Within optPBE-vdW, Cd$_4$SnSiO$_8$ (P3m1, No. 156) is found to have a harmonic mean of the directional hole effective masses of 1.617 m0.